Computed values

Within r2SCANh, Hg2ZnSeTe2 [P3m1] (at 2 GPa) is found to have a calculated direct band gap of 0.222 eV.
Within GGA-PBEsol, BaCrS2 [P4/nmm] (+3% biaxial strain in the (001) plane) is found to have an a of 4.670 Å, a lattice parameter c of 8.847 Å, a D_calc of 4.363 g/cm³, an average nearest-neighbor distance of 2.543 Å, a d_min(Cr–first shell) of 2.342 Å and a distance from Cr to its farthest first-shell neighbor of 2.450 Å.
Within HSE, orthorhombic AgEu [Pnma, no. 62] is found to have a vL (polycrystal) of 2.639 km s⁻¹, an aggregate shear-wave velocity VS of 1.468 km s⁻¹ and a Debye temperature from elastic wave velocities of 154.3 K.
Within GGA-PBEsol, TaMo6 [I4/mmm] is found to have an electronic density of states near the Fermi level (within about 0.2 eV) of 0.494 states/eV per atom.
Within rVV10, C24H20ClNO2Se2 [P-1] (remark: doubtful) is found to have an orientationally averaged effective hole mass (harmonic average) of 5.565 m_0.
MgCdSc3Ag [I4/mmm] (+1% biaxial strain in the (110) plane) was studied in GGA-PBEsol, where its average volume per atom equals 21 Å³ per atom.
rhombohedral SnCdPb2Te4 [R3m, no. 160] (-1% uniaxial strain along [0001]) was studied in HSE (remark: doubtful: the cell may not be fully relaxed), where its average nearest-neighbor distance equals 3.151 Å, its d_min(Cd–first shell) equals 3.058 Å and its distance from Cd to its farthest first-shell neighbor equals 3.100 Å.
Within r2SCAN+rVV10, orthorhombic Al4B3P7 [Imm2, no. 44] (remark: doubtful: it includes the strain energy of another functional's geometry) is found to have an E_form of -0.4 eV/atom.
Within GGA-PBEsol, WTa2Si2C5 [R3m] is found to have an E_form of 0.2 eV/atom.
tetragonal GaIn4Ti5 [P4/mmm, no. 123] (-1.5% uniaxial strain along [110]) was studied in r²SCAN, where its electronic density of states near the Fermi level (within about 0.2 eV) equals 0.717 states/eV per atom, its elastic strain energy equals 1.662 meV per atom and its axial stress under uniaxial loading (tensile positive) equals -1.867 GPa.
Within MACE-MPA-0 (machine-learned potential), Ba2LaAcO4I2 [Pm] (Amm2 order with 53% unlike pairs) is found to have an average volume per atom of 27 Å³ per atom.
cubic Ca3GeO5 [P-43m, no. 215] was studied in HSEsol, where its calculated energy gap equals 3.9 eV.
orthorhombic Al6VTa [Cmmm, no. 65] (-2% biaxial strain in the (010) plane) was studied in r²SCAN (remark: doubtful), where its elastic strain energy equals 14.19 meV per atom.
Within DFT-LDA, tetragonal MnAgSi [P4/nmm, no. 129] is found to have a total magnetic moment per atom of 0.7 μB per atom.
monoclinic Zn3MgO4 [Cm, no. 8] was studied in GGA-PBEsol, where its average volume per atom equals 12 Å³ per atom.
Within vdW-DF3-opt1, monoclinic Cu3ZnMg2Sr2Si4 [Cm, no. 8] is found to have an average volume per atom of 18 Å³ per atom.